Q: What does PBE0-D3(BJ)//ωB97X-D3(BJ) give for the gas-phase dissociative ionization e⁻ + HfCpCl3 → HfCl3⁺ + Cp + 2 e⁻ (remark: not checked against measurements)?
A: The thermochemical threshold energy at 0 K is 12.19 eV.

Q: What does B2GP-PLYP-D3(BJ)//ωB97X-D3(BJ) give for the gas-phase dissociative ionization e⁻ + Ga(CH2Ph)Cl2 → GaCl2 + CH2Ph⁺ + 2 e⁻ (remark: not checked against measurements)?
A: The thermochemical threshold energy at 0 K is 9.84 eV.